DFT results

AuCu7In4 (space group #164)
functional: SCAN
calculated band gap: 0.0 eV